DFT results

| compound | case | theory | remark | vertical charge transition level above the VBM of amorphous Al2O3 (charge -1 → -2) [eV] | reorganisation energy released in charge state -2 after vertical charge transition from -1 [eV] | vertical charge transition level above the VBM of amorphous Al2O3 (charge -2 → -1) [eV] | reorganisation energy released in charge state -1 after vertical charge transition from -2 [eV] | ΔQ between the relaxed geometries of charge states -1 and -2 [amu^½ Å] |
|---|---|---|---|---|---|---|---|---|
| O interstitial near the amorphous Al2O3/amorphous SiO2 interface | at a depth of 2.0 Å in amorphous Al2O3 from interface 1, bonded to 1 Al + 1 O for q = +1 and to 3 Al for q = -2 | hybrid DFT (HSE06) | one site in one model; a metastable level; includes a wider rearrangement of the stack; not converged with the cell's size; its depth differs with its charge; this method missed its lab check; includes rebonding | 3.38 | 1.90 | 0.17 | 1.30 | 3.7 |